rhombohedral Al1 Fe2 La1 O6 (#146); PET-OMat-S (machine-learned potential); V/N 11 Å^3/atom